Computed values

- the aqueous cleavage of the Si-O bond of Si(C3H7)(OH)2-OSiH3 (a cluster model of a low-k film or a silane's monolayer) by water, 3 further explicit waters, in pure water, associative path: PBE0-D3(BJ)/SMD//B3LYP-D4 (remark: this method missed its lab check; the change with temperature is unreliable) per-bond log10 TST rate (rate in s⁻¹) in water alone at T = 80 °C -5.1, per-bond log10 TST rate (rate in s⁻¹) in water alone at T = 160 °C -3.6
- reaction of Si(NH₂)₂F-NH₂ (SiN cluster model) with liquid water to break the Si-N bond, pure water, 3 explicit water molecules added, via the associative pathway: DLPNO-CCSD(T)/CBS//B3LYP-D4 plus ωB97M-V/SMD solvation (remark: this method missed its lab check; the change with temperature is unreliable; ωB97M-V's Si-N barriers are far below those from measured etch rates) per-bond log10 TST rate (rate in s⁻¹) in water alone at T = 80 °C -0.1, per-bond log10 TST rate (rate in s⁻¹) in water alone at T = 160 °C 0.3
- aqueous-phase Zn–O bond scission by H₃PO₄ in the Zn(OH)(H₂O)₂–OIn(OH)₂(H₂O) cluster model of In-, Ga-, Zn- or Sn-based oxides (IGZO, ITO, etc.), 3 additional explicit water molecules, 1 M etchant, pathway in which the metal first binds the incoming group: PBE0-D3(BJ)/SMD//B3LYP-D4 (remark: this method missed its lab check; the change with temperature is unreliable; the metal has fewer neighbors than in many solids, so may react far more easily than its film; the metal may hold too few waters; ωB97M-V's barriers on metals are below measured ones; forms with a further bridge, which can be much lower, were left out) log₁₀(k_TST/s⁻¹) per bond (80 °C, [etchant] = 1 M) 9.3, log₁₀(k_TST/s⁻¹) per bond (160 °C, [etchant] = 1 M) 9.9
- aqueous silicon oxynitride etch step in which water breaks the Si-O bond of the model cluster Si(OSiH₃)₂(NH₂)-OSiH₃ with the help of H₃PO₄, associative pathway, 3 additional explicit waters, etchant concentration 1 mol/L: r2SCAN-D4/SMD//B3LYP-D4 (remark: this method missed its lab check; the change with temperature is unreliable) log₁₀(k_TST/s⁻¹) per bond (80 °C, [etchant] = 1 M) 6.9, log₁₀(k_TST/s⁻¹) per bond (160 °C, [etchant] = 1 M) 6.0
- aqueous cleavage of the Zn-O bond of Zn(OH)(H2O)2-OSn(OH)3 (a cluster model of an oxide of In, Ga, Zn or Sn, such as IGZO or ITO) by acid hydrolysis with H3O⁺, with 3 extra water molecules treated explicitly, 1 mol L⁻¹ etchant, via hydrolysis: ωB97M-V/C-PCM//B3LYP-D4 (remark: this method missed its lab check; the change with temperature is unreliable; a structure keeps a stray imaginary mode; the metal has fewer neighbors than in many solids, so may react far more easily than its film; the metal may hold too few waters; ωB97M-V's barriers on metals are below measured ones; forms with a further bridge, which can be much lower, were left out) log₁₀(k_TST/s⁻¹) per bond (80 °C, [etchant] = 1 M) 6.3, log₁₀(k_TST/s⁻¹) per bond (160 °C, [etchant] = 1 M) 7.1
- aqueous-phase oxidation of SiF₃-GeH₃ (a model cluster for SiGe) with H₂O₂ at the Si-Ge bond, 3 additional explicit water molecules, 1 M etchant, stepwise oxidation: PBE0-D3(BJ)/SMD//B3LYP-D4 (remark: this method missed its lab check; the change with temperature is unreliable; ωB97M-V's barriers for Ge and SiGe are far above those from measured etch rates) log₁₀(k_TST/s⁻¹) per bond (80 °C, [etchant] = 1 M) 4.4
- reaction of the F⁻ anion with Si(NH₂)₃–NHSi(CH₃)₃ (model compound for SiCN) that cleaves the Si–N linkage in water, associative pathway, 3 additional explicit waters, etchant concentration 1 mol/L: PBE0-D3(BJ)/SMD//B3LYP-D4 (remark: this method missed its lab check; the change with temperature is unreliable; ωB97M-V's Si-N barriers are far below those from measured etch rates) log₁₀(k_TST/s⁻¹) per bond (80 °C, [etchant] = 1 M) -0.7
- Ge–Cl bond cleavage in Ge(OH)₃-Cl by HF in aqueous solution, associative pathway, 3 additional explicit waters, etchant concentration 1 mol/L: DLPNO-CCSD(T)/CBS//B3LYP-D4 plus ωB97M-V/SMD solvation (remark: this method missed its lab check; the change with temperature is unreliable) log₁₀(k_TST/s⁻¹) per bond (80 °C, [etchant] = 1 M) 4.5
- aqueous cleavage of the Si-N bond of SiF3-N(SiH3)2 (a cluster model of silicon nitride) by NH2OH (by its O), associative pathway, 3 additional explicit waters, etchant concentration 1 mol/L: ωB97M-V/C-PCM//B3LYP-D4 (remark: this method missed its lab check; the change with temperature is unreliable; ωB97M-V's Si-N barriers are far below those from measured etch rates) log₁₀(k_TST/s⁻¹) per bond (80 °C, [etchant] = 1 M) 4.2
- reaction of HF with Si(CH₃)₂(NH₂)–NHSiH₃ (model compound for SiCN) that cleaves the Si–N linkage in aqueous solution, associative pathway, 3 additional explicit waters, etchant concentration 1 mol/L: ωB97M-V/C-PCM//B3LYP-D4 (remark: this method missed its lab check; the change with temperature is unreliable; probably overstates the barrier, as another protonated group would leave first; ωB97M-V's Si-N barriers are far below those from measured etch rates) log₁₀(k_TST/s⁻¹) per bond (80 °C, [etchant] = 1 M) 3.5
- Ge–N bond scission by H₃PO₄(aq) in the Ge(OH)₃-NHGe(OH)₃ cluster model of an oxidized Ge nitride surface, associative pathway, 3 additional explicit waters, etchant concentration 1 mol/L: LC-ωPBE-D3(BJ)/SMD//B3LYP-D4 (remark: this method missed its lab check; the change with temperature is unreliable) log₁₀(k_TST/s⁻¹) per bond (80 °C, [etchant] = 1 M) 8.4, log₁₀(k_TST/s⁻¹) per bond (160 °C, [etchant] = 1 M) 6.9
- the aqueous cleavage of the Si-O bond of Si(NH2)(OH)2-OSiH3 (a cluster model of silicon oxynitride) by HF, 3 further explicit waters, etchant at 1 mol/L, associative path: ωB97M-V/C-PCM//B3LYP-D4 (remark: this method missed its lab check; the change with temperature is unreliable; probably overstates the barrier, as another protonated group would leave first) log₁₀(k_TST/s⁻¹) per bond (80 °C, [etchant] = 1 M) 0.7
- the aqueous cleavage of the Si-C bond of Si(OH)3-CH2SiH3 (a cluster model of SiC or SiCO) by OH⁻, 2 further explicit waters, etchant at 1 mol/L, associative path: r2SCAN-D4/SMD//B3LYP-D4 (remark: this method missed its lab check; the change with temperature is unreliable) log₁₀(k_TST/s⁻¹) per bond (80 °C, [etchant] = 1 M) -1.6
- aqueous cleavage of the Ge-S bond of Ge(OH)3-SGeH3 (a cluster model of sulfur-passivated germanium) by OH⁻, associative pathway, 3 additional explicit waters, etchant concentration 1 mol/L: r2SCAN-D4/SMD//B3LYP-D4 (remark: this method missed its lab check; the change with temperature is unreliable) log₁₀(k_TST/s⁻¹) per bond (80 °C, [etchant] = 1 M) 6.2
- wet-etch step in which aqueous HF cleaves the Si-H bond on silicon (modeled as the cluster Si(SiH₃)₃-H), 1 M etchant, +3 explicit H2O, direct reaction, no adduct formed: r2SCAN-D4/SMD//B3LYP-D4 (remark: this method missed its lab check; the change with temperature is unreliable) log₁₀(k_TST/s⁻¹) per bond (80 °C, [etchant] = 1 M) -2.9
- Si(OH)-NH + F⁻ reaction (aq, Si–N cleavage, corner site of the Si₄(NH)₆ cage model of silicon nitride, other corners bearing H), associative pathway, 3 additional explicit waters, etchant concentration 1 mol/L: PBE0-D3(BJ)/SMD//B3LYP-D4 (remark: this method missed its lab check; the change with temperature is unreliable; ωB97M-V's Si-N barriers are far below those from measured etch rates) log₁₀(k_TST/s⁻¹) per bond (80 °C, [etchant] = 1 M) 4.0
- solution-phase oxidation by HO₂⁻ of the Si–Si linkage in SiH₂(OH)–SiH(SiH₃)₂ (a cluster mimicking silicon, with water as solvent), 3 additional explicit water molecules, 1 M etchant, stepwise oxidation: r2SCAN-D4/SMD//B3LYP-D4 (remark: this method missed its lab check; the change with temperature is unreliable) log₁₀(k_TST/s⁻¹) per bond (80 °C, [etchant] = 1 M) 8.0
- aqueous oxidation of the Si-Si bond of Si(SiH3)(CH3)(OH)-SiH3 (a cluster model of silicon with carbon) by HO2⁻, 3 additional explicit water molecules, 1 M etchant, stepwise oxidation: LC-ωPBE-D3(BJ)/SMD//B3LYP-D4 (remark: this method missed its lab check; the change with temperature is unreliable) log₁₀(k_TST/s⁻¹) per bond (80 °C, [etchant] = 1 M) 4.2
- aqueous Si–H oxidation of SiF₃-H with peracetic acid as the oxidant, 3 additional explicit water molecules, 1 M etchant, stepwise oxidation: r2SCAN-D4/SMD//B3LYP-D4 (remark: this method missed its lab check; the change with temperature is unreliable; B3LYP-D4 and ωB97M-V disagree, so the saddle may be misplaced) log₁₀(k_TST/s⁻¹) per bond (80 °C, [etchant] = 1 M) 7.7
- Si-O scission by H₃PO₄ (aqueous, HSQ cluster model SiH₂(OSiH₃)-OSiH₃), associative pathway, 3 additional explicit waters, etchant concentration 1 mol/L: ωB97M-V/C-PCM//B3LYP-D4 (remark: this method missed its lab check; the change with temperature is unreliable) log₁₀(k_TST/s⁻¹) per bond (80 °C, [etchant] = 1 M) -0.4, log₁₀(k_TST/s⁻¹) per bond (160 °C, [etchant] = 1 M) 0.1
- the aqueous cleavage of the P-O bond of PO(OH)2-OPO(OH)2 (a cluster model of phosphosilicate glass) by water, 3 further explicit waters, in pure water, direct path with no adduct: r2SCAN-D4/SMD//B3LYP-D4 (remark: this method missed its lab check; the change with temperature is unreliable) per-bond log10 TST rate (rate in s⁻¹) in water alone at T = 80 °C -2.4, per-bond log10 TST rate (rate in s⁻¹) in water alone at T = 160 °C 0.4
- hydrolysis of the Si–O bond in the SiO₂ cluster model Si(OH)₃-OSiH₃ by H2O in aqueous solution, pure water, 4 explicit water molecules added, via the associative pathway: ωB97M-V/C-PCM//B3LYP-D4 (remark: this method missed its lab check; the change with temperature is unreliable) per-bond log10 TST rate (rate in s⁻¹) in water alone at T = 80 °C -3.6, per-bond log10 TST rate (rate in s⁻¹) in water alone at T = 160 °C -2.6
- F⁻-induced Ge–H bond scission in the SiGe model cluster GeH(SiH₃)(OH)–H in water, associative pathway, 3 additional explicit waters, etchant concentration 1 mol/L: ωB97M-V/C-PCM//B3LYP-D4 (remark: this method missed its lab check; the change with temperature is unreliable; rough, as its top isn't a saddle; ωB97M-V's barriers for Ge and SiGe are far above those from measured etch rates) log₁₀(k_TST/s⁻¹) per bond (80 °C, [etchant] = 1 M) -9.8
- the aqueous cleavage of the Si-F bond of SiF3-F by H3PO4, 3 further explicit waters, etchant at 1 mol/L, associative path: ωB97M-V/C-PCM//B3LYP-D4 (remark: this method missed its lab check; the change with temperature is unreliable) log₁₀(k_TST/s⁻¹) per bond (80 °C, [etchant] = 1 M) 4.5, log₁₀(k_TST/s⁻¹) per bond (160 °C, [etchant] = 1 M) 4.3
- reaction in which H₂O₂ oxidises the Ge–Ge bond of the germanium model fragment Ge(GeH₃)F₂-GeH₃ in an aqueous medium, 3 additional explicit water molecules, 1 M etchant, stepwise oxidation: LC-ωPBE-D3(BJ)/SMD//B3LYP-D4 (remark: this method missed its lab check; the change with temperature is unreliable; ωB97M-V's barriers for Ge and SiGe are far above those from measured etch rates) log₁₀(k_TST/s⁻¹) per bond (80 °C, [etchant] = 1 M) -9.5
- the aqueous cleavage of the Si-N bond of Si(OH)3-NHSiH3 (a cluster model of silicon nitride) by HF with acetic acid, 3 further explicit waters, etchant at 1 mol/L, its parts already together, associative path: PBE0-D3(BJ)/SMD//B3LYP-D4 (remark: this method missed its lab check; the change with temperature is unreliable; ωB97M-V's Si-N barriers are far below those from measured etch rates) decadic logarithm of the Eyring–Polanyi rate per bond in s⁻¹ at 80 °C with the pre-formed etchant complex at 1 mol dm⁻³ 5.8
- reaction of HF with Si(NH₂)₃–NHCH₃ (model compound for SiCN) that cleaves the Si–N linkage in aqueous solution, associative pathway, 3 additional explicit waters, etchant concentration 1 mol/L: PBE0-D3(BJ)/SMD//B3LYP-D4 (remark: this method missed its lab check; the change with temperature is unreliable; ωB97M-V's Si-N barriers are far below those from measured etch rates) log₁₀(k_TST/s⁻¹) per bond (80 °C, [etchant] = 1 M) 9.0
- aqueous-phase hydrolytic Si–Br bond scission facilitated by HF in the SiH₂(SiH₃)–Br cluster representing a halogen-etched Si surface, associative pathway, 3 additional explicit waters, etchant concentration 1 mol/L: LC-ωPBE-D3(BJ)/SMD//B3LYP-D4 (remark: this method missed its lab check; the change with temperature is unreliable; rough, as its top isn't a saddle) log₁₀(k_TST/s⁻¹) per bond (80 °C, [etchant] = 1 M) 6.8
- aqueous cleavage of the Si-O bond of Si(OH)2-O in the ring Si(OH)2O(Si(OH)2O)2 (a cluster model of strained SiO2) by HF2⁻, associative pathway, 3 additional explicit waters, etchant concentration 1 mol/L: ωB97M-V/C-PCM//B3LYP-D4 (remark: this method missed its lab check; the change with temperature is unreliable) log₁₀(k_TST/s⁻¹) per bond (80 °C, [etchant] = 1 M) 5.6
- reaction SiH(SiH₃)₂-SiH₃ + F⁻ (Si-Si cleavage, aqueous, Si cluster model), 1 M etchant, +3 explicit H2O, direct reaction, no adduct formed: DLPNO-CCSD(T)/CBS//B3LYP-D4 plus ωB97M-V/SMD solvation (remark: this method missed its lab check; the change with temperature is unreliable) log₁₀(k_TST/s⁻¹) per bond (80 °C, [etchant] = 1 M) -7.7
- Ge-Ge bond cleavage by HF in the germanium cluster model GeH₂F-GeH₃ in water, associative pathway, 3 additional explicit waters, etchant concentration 1 mol/L: LC-ωPBE-D3(BJ)/SMD//B3LYP-D4 (remark: this method missed its lab check; the change with temperature is unreliable; ωB97M-V's barriers for Ge and SiGe are far above those from measured etch rates) log₁₀(k_TST/s⁻¹) per bond (80 °C, [etchant] = 1 M) -10.3
- oxidative reaction of H₂O₂ with the Ge–H bond of Ge(SiH₃)F₂–H (a molecular model of SiGe) in aqueous medium, 3 additional explicit water molecules, 1 M etchant, stepwise oxidation: ωB97M-V/C-PCM//B3LYP-D4 (remark: this method missed its lab check; the change with temperature is unreliable; probably too high, as this functional overestimates saddles with a long O-O bond; ωB97M-V's barriers for Ge and SiGe are far above those from measured etch rates) log₁₀(k_TST/s⁻¹) per bond (80 °C, [etchant] = 1 M) -8.2